DFT results

magnesia [Fm-3m], applied [001]–[110] shear of +1.5% / HSE06 / computed bandgap energy: 6.45 eV [lab value: unstrained MgO (rock-salt, Fm-3m): band gap = 7.8 eV (approximate)]
ordered CdS₀.₈Te₀.₂ [P3m1] / GW (G0W0@r2SCAN) / computed bandgap energy: 0.64 eV [lab value: CdS0.8Te0.2 (alloy): optical gap = 2.0 eV (film, direct allowed transition, Tauc plot)]
V₂NiSi₂ (vanadium nickel silicide) [P4/mbm] / HSE06 / computed bandgap energy: 0.00 eV
AlB₄N₃P₂ [R3m], -1% isotropic strain within the (0001) plane / LAK / computed bandgap energy: 0.84 eV